Calculated properties

Sr3Sn2O7(1 0 0) surface (Cmcm), top layer O, then Sr / r2SCAN meta-GGA / specific surface energy 0.83 J/m^2
SmCrS3 (Pnma), (001) surface, ending in S over Sm / r2SCAN meta-GGA / specific surface energy 0.78 J/m^2
Ca2Ga2O5(0 1 0) surface (Ima2), top layer half a layer of O, then O / r2SCAN meta-GGA / specific surface energy 1.32 J/m^2
Cu3PSe2S2(1 1 0) surface (Pmn21), top layer Cu, then Se / r2SCAN meta-GGA / specific surface energy 0.20 J/m^2